Computed values

| Compound | Symmetry | Theory | Result | experiment |
|---|---|---|---|---|
| SbSe2 | C2/m | DFT-r2SCAN | calculated density 5.35 g/cm³; E_hull (compound itself excluded from the hull) 0 meV/atom; E_coh 2.77 eV atom⁻¹ | - |
| BaLa2Ru | Pmmn | DFT-r2SCAN | calculated density 5.53 g/cm³; E_hull (compound itself excluded from the hull) 36 meV/atom; E_coh 4.25 eV atom⁻¹; density of states at the Fermi level 0.59 per eV per atom | - |
| Ta2Si | I4/mcm | DFT-r2SCAN | calculated density 13.48 g/cm³; E_hull (compound itself excluded from the hull) -4 meV/atom; E_coh 7.47 eV atom⁻¹; density of states at the Fermi level 0.47 per eV per atom | density = 13.54 g/cm³ (X-ray) |
| Ba4O3 | R-3m, rhombohedral | DFT-r2SCAN | calculated density 5.40 g/cm³; E_hull (compound itself excluded from the hull) 57 meV/atom; E_coh 4.70 eV atom⁻¹; density of states at the Fermi level 0.40 per eV per atom | - |
| Ta5Mo4Fe | P4/mmm | DFT-r2SCAN | calculated density 13.75 g/cm³; E_hull (compound itself excluded from the hull) 19 meV/atom; E_coh 6.86 eV atom⁻¹; density of states at the Fermi level 0.54 per eV per atom | - |
| Ba2Mg2CuP3 | P63/mmc | r2SCAN+rVV10 | calculated density 4.12 g/cm³; E_hull (compound itself excluded from the hull) 8 meV/atom; E_coh 3.89 eV atom⁻¹ | - |
| BaO2 | Pa-3 | DFT-r2SCAN | calculated density 4.92 g/cm³; E_hull (compound itself excluded from the hull) 189 meV/atom; E_coh 4.47 eV atom⁻¹ | BaO2 (tetragonal, I4/mmm): density = 5.43 g/cm³ |
| Sc2Nb3Si3 | Amm2, orthorhombic | DFT-r2SCAN | calculated density 5.43 g/cm³; E_hull (compound itself excluded from the hull) 25 meV/atom; E_coh 5.91 eV atom⁻¹; density of states at the Fermi level 0.39 per eV per atom | - |
| MnCo | Pm-3m, cubic | DFT-r2SCAN | calculated density 8.20 g/cm³; density of states at the Fermi level 0.72 per eV per atom | - |
| VSbO5 | C2/c, monoclinic | r2SCAN+U | calculated density 4.16 g/cm³; E_hull (compound itself excluded from the hull) -34 meV/atom | - |
| Pb2MgO5 | Cmcm, orthorhombic | DFT-r2SCAN | calculated density 7.40 g/cm³; E_hull (compound itself excluded from the hull) 48 meV/atom; E_coh 4.13 eV atom⁻¹ | - |
| Au | - | DFT-r2SCAN | calculated density 18.64 g/cm³; E_hull (compound itself excluded from the hull) 4 meV/atom; E_coh 3.39 eV atom⁻¹; density of states at the Fermi level 0.27 per eV per atom | density = 19.3 g/cm³ (pure), cohesive energy = 3.81 eV per atom (0 K) |